DFT results

crystal & space group & case & method & remark & formation enthalpy [eV per atom] \\
\hline
cubic AlIn₃N₄ & Pm-3m, No. 221 & - & RPA@r²SCAN & - & -0.1 \\
Ca2Ti2SnO8 & C2/m & - & PBEsol & - & -2.9 \\
Ti2GaN & R3m & - & r2SCAN & - & -1.3 \\
monoclinic Sb₃ScSe₄Te₂ & Pm, No. 6 & 2D slab, 1 ML & SevenNet-0+D3(BJ) (machine-learned potential) & - & -0.5 \\
Zr6Cu2PN & C2/m & - & HSE06 & - & -0.8 \\
tetragonal Ag₃La₄Pd & P4/mmm, No. 123 & - & PET-OMat-S (machine-learned potential) & - & -0.4 \\
monoclinic Ag₂SnTe₃ & Cc, No. 9 & - & r²SCAN+D3(BJ) & doubtful: it includes the strain energy of another functional's geometry & -0.1 \\
trigonal C₂TaTi & P-3m1, No. 164 & - & PBEsol & - & -0.8 \\